Within DFT (r2SCAN), a Zn atom (bonded to 3 O; 3.50 Å from the defect) at an O vacancy (charge 0; the missing O was bonded to 1 In and 2 Ga; nearest metals Ga at 1.5 Å, In at 1.9 Å, Ga at 2.7 Å, Zn at 3.2 Å and Zn at 3.3 Å) in amorphous InGaZnO4 of low density (4.75 g/cm³) (remark: such values missed their lab check; a learned potential made the glass) is found to have a ⁶⁷Zn NMR quadrupolar coupling parameter C_Q of 53.0 MHz and a quadrupolar asymmetry parameter η<sub>Q</sub> of 0.34.
A Zn atom (bonded to 4 O; to 5 O without the defect; 2.65 Å from the defect) at interstitial H (charge +1; as a hydroxyl; nearest metals Zn at 2.4 Å, Zn at 2.5 Å, Ga at 2.6 Å, Zn at 2.7 Å and In at 2.7 Å) in amorphous multicomponent oxide with In, Ga and Zn cations in a mole ratio of 1:3:2 was studied in LAK on r²SCAN geometries (remark: such values missed their lab check; a learned potential made the glass; the sign means little, as η is near 1), where its ⁶⁷Zn NMR quadrupolar coupling parameter C_Q equals 22.3 MHz.
A Zn atom (bonded to 4 O at 1.90 to 2.25 Å) in amorphous oxide of Ga and Zn in the atomic ratio 1:2 (pristine structure from quench run 2) was studied in r²SCAN with semicore states (remark: such values missed their lab check; a learned potential made the glass), where its ⁶⁷Zn NMR quadrupolar coupling parameter C_Q equals -27.7 MHz.
A Zn atom (bonded to 4 O; to 5 O without the defect; 2.50 Å from the defect) at interstitial H (charge +1; as a hydroxyl; nearest metals Ga at 2.4 Å, Zn at 2.5 Å, In at 2.5 Å, Zn at 2.7 Å and In at 2.7 Å) in amorphous multicomponent oxide with In, Ga and Zn cations in a mole ratio of 4:2:3 was studied in LAK on r²SCAN geometries (remark: such values missed their lab check; a learned potential made the glass), where its ⁶⁷Zn NMR quadrupolar coupling parameter C_Q equals 18.2 MHz.
A Zn atom (neighbours O at 1.86, 1.94, 1.98 and 2.23 Å; nearest metal Zn at 2.79 Å; 2.59 Å from the defect) at interstitial H (charge +1; as a hydroxyl; nearest metals Zn at 2.4 Å, Zn at 2.6 Å, Zn at 2.6 Å, In at 2.7 Å and Zn at 2.8 Å) in amorphous oxide of In and Zn in the atomic ratio 1:2 was studied in LAK on r²SCAN geometries (remark: such values missed their lab check; a learned potential made the glass; the sign means little, as η is near 1), where its ⁶⁷Zn NMR quadrupolar coupling parameter C_Q equals 33.5 MHz and its quadrupolar asymmetry parameter η<sub>Q</sub> equals 0.99.
Within LAK on r²SCAN geometries, a Zn atom (bonded to 4 O; 3.23 Å from the defect) at an O vacancy holding one H (charge +1; as H on metal; the missing O was bonded to 3 Ga; nearest metals Ga at 1.7 Å, Ga at 2.7 Å, Zn at 3.2 Å, Ga at 3.3 Å and Zn at 3.5 Å) in amorphous multicomponent oxide with In, Ga and Zn cations in a mole ratio of 1:2:1 (remark: such values missed their lab check; a learned potential made the glass) is found to have a ⁶⁷Zn NMR quadrupolar coupling parameter C_Q of 25.5 MHz.
A Zn atom (neighbours O at 1.92, 1.93 and 2.05 Å; H at 1.64 Å; nearest metal In at 3.03 Å; 1.64 Å from the defect) at interstitial H (charge -1; as H on metal; nearest metals Zn at 1.6 Å, In at 1.9 Å, In at 3.0 Å, Zn at 3.3 Å and Zn at 3.3 Å) in amorphous In-Ga-Zn oxide (In:Ga:Zn = 2:2:1) was studied in LAK on r²SCAN geometries (remark: such values missed their lab check; a learned potential made the glass; usually not the lowest form at this charge; includes a lasting rearrangement of the glass), where its ⁶⁷Zn NMR quadrupolar coupling parameter C_Q equals 15.8 MHz and its quadrupolar asymmetry parameter η<sub>Q</sub> equals 0.86.
A Zn atom (bonded to 4 O at 1.90 to 2.11 Å) in amorphous In-Ga-Zn oxide (In:Ga:Zn = 5:1:6) (defect-free, quenched sample 4) was studied in LAK on r²SCAN geometries (remark: such values missed their lab check; a learned potential made the glass), where its ⁶⁷Zn NMR quadrupolar coupling parameter C_Q equals 29.3 MHz.
A Zn atom (bonded to 4 O; 3.78 Å from the defect) at an O vacancy (charge 0; the missing O was bonded to 1 In, 1 Ga and 2 Zn; nearest metals Ga at 1.7 Å, Zn at 1.7 Å, In at 1.8 Å, Zn at 2.3 Å and In at 3.4 Å) in amorphous multicomponent oxide with In, Ga and Zn cations in a mole ratio of 1:1:2 was studied in HSE06 on r²SCAN geometries (remark: such values missed their lab check; a learned potential made the glass), where its ⁶⁷Zn NMR quadrupolar coupling parameter C_Q equals 34.8 MHz.
A Zn atom (bonded to 5 O; 3.28 Å from the defect) at an O vacancy holding one H (charge -1; as H on metal; the missing O was bonded to 1 Ga and 3 Zn; nearest metals Ga at 1.8 Å, Zn at 1.9 Å, Zn at 2.2 Å, Zn at 2.6 Å and Zn at 3.3 Å) in amorphous multicomponent oxide with In, Ga and Zn cations in a mole ratio of 1:3:6 was studied in LAK on r²SCAN geometries (remark: such values missed their lab check; a learned potential made the glass; metals trap two of the electrons, and in HSE06 such forms are almost never as stable as charge +1), where its ⁶⁷Zn NMR quadrupolar coupling parameter C_Q equals 15.5 MHz.
A Zn atom (bonded to 4 O at 1.93 to 2.02 Å) in amorphous multicomponent oxide with In, Ga and Zn cations in a mole ratio of 2:1:1 (pristine structure from quench run 2) was studied in r²SCAN with semicore states (remark: such values missed their lab check; a learned potential made the glass), where its ⁶⁷Zn NMR quadrupolar coupling parameter C_Q equals -17.1 MHz.
Within LAK on r²SCAN geometries, a Zn atom (bonded to 5 O at 2.01 to 2.28 Å) in amorphous oxide of In and Zn in the atomic ratio 1:3 (pristine structure from quench run 4) (remark: such values missed their lab check; a learned potential made the glass; the sign means little, as η is near 1) is found to have a ⁶⁷Zn NMR quadrupolar coupling parameter C_Q of -14.4 MHz.
Within LAK on r²SCAN geometries, a Zn atom (bonded to 4 O at 1.86 to 2.08 Å) in amorphous multicomponent oxide with In, Ga and Zn cations in a mole ratio of 3:1:2 (pristine structure from quench run 6) (remark: such values missed their lab check; a learned potential made the glass) is found to have a ⁶⁷Zn NMR quadrupolar coupling parameter C_Q of -32.7 MHz.
A Zn atom (bonded to 4 O at 1.90 to 2.39 Å) in amorphous multicomponent oxide with In, Ga and Zn cations in a mole ratio of 4:1:1 (pristine structure from quench run 1) was studied in r²SCAN with semicore states (remark: such values missed their lab check; a learned potential made the glass), where its ⁶⁷Zn NMR quadrupolar coupling parameter C_Q equals 34.6 MHz.
Within LAK on r²SCAN geometries, a Zn atom (bonded to 5 O; to 4 O without the defect; 2.73 Å from the defect) at interstitial H (charge -1; as H on metal; nearest metals Zn at 1.7 Å, Zn at 1.9 Å, In at 2.5 Å, Zn at 2.6 Å and Zn at 2.7 Å) in amorphous oxide of In and Zn in the atomic ratio 1:5 (remark: such values missed their lab check; a learned potential made the glass; usually not the lowest form at this charge) is found to have a ⁶⁷Zn NMR quadrupolar coupling parameter C_Q of 24.1 MHz.
Within r²SCAN with semicore states, a Zn atom (bonded to 4 O at 1.91 to 2.04 Å) in amorphous oxide of Ga and Zn in the atomic ratio 2:1 (pristine structure from quench run 2) (remark: such values missed their lab check; a learned potential made the glass) is found to have a ⁶⁷Zn NMR quadrupolar coupling parameter C_Q of 25.4 MHz.
Within r²SCAN with semicore states, a Zn atom (bonded to 5 O at 1.92 to 2.33 Å) in amorphous In-Ga-Zn oxide (In:Ga:Zn = 2:3:1) (defect-free, quenched sample 2) (remark: such values missed their lab check; a learned potential made the glass) is found to have a ⁶⁷Zn NMR quadrupolar coupling parameter C_Q of 28.0 MHz.
A Zn atom (bonded to 4 O; 3.79 Å from the defect) at an O vacancy (charge 0; the missing O was bonded to 4 Zn; nearest metals Zn at 1.4 Å, Zn at 1.9 Å, Zn at 1.9 Å, Ga at 3.3 Å and Zn at 3.5 Å) in amorphous Ga-Zn oxide (Ga:Zn = 1:5) was studied in HSE06 on r²SCAN geometries (remark: such values missed their lab check; a learned potential made the glass), where its ⁶⁷Zn NMR quadrupolar coupling parameter C_Q equals -38.2 MHz.
Within LAK on r²SCAN geometries, a Zn atom (bonded to 4 O at 1.90 to 2.04 Å) (the higher in coupling of 2 such) in amorphous multicomponent oxide with In, Ga and Zn cations in a mole ratio of 1:1:4 (pristine structure from quench run 1) (remark: such values missed their lab check; a learned potential made the glass) is found to have a ⁶⁷Zn NMR quadrupolar coupling parameter C_Q of 20.2 MHz.
A Zn atom (bonded to 4 O; 3.94 Å from the defect) at interstitial H (charge +1; as a hydroxyl; nearest metals Zn at 2.5 Å, Zn at 2.6 Å, Zn at 2.6 Å, Zn at 2.7 Å and Zn at 2.7 Å) in amorphous oxide of In and Zn in the atomic ratio 1:1 was studied in HSE06 on r²SCAN geometries (remark: such values missed their lab check; a learned potential made the glass; the structure isn't a minimum in HSE06; includes a lasting rearrangement of the glass), where its ⁶⁷Zn NMR quadrupolar coupling parameter C_Q equals 14.3 MHz.
Within LAK on r²SCAN geometries, a Zn atom (bonded to 4 O; 3.25 Å from the defect) at an O vacancy (charge +2; the missing O was bonded to 4 In; nearest metals In at 2.3 Å, In at 2.5 Å, In at 2.6 Å, In at 2.7 Å and Zn at 3.2 Å) in amorphous oxide of In and Zn in the atomic ratio 5:1 (remark: such values missed their lab check; a learned potential made the glass; the sign means little, as η is near 1) is found to have a ⁶⁷Zn NMR quadrupolar coupling parameter C_Q of 18.1 MHz.